Computed values

We ran PBEsol on randomly placed Pd atoms on Ru sites in Ru (space group P63/mmc) (3.1 per 100 lattice sites) and found that its d$_{min}$(Pd–Pd) is 2.66 Å, its minimum Pd–Ru nearest-neighbor distance is 2.64 Å and its d$_{min}$(Ru–Ru) is 2.57 Å.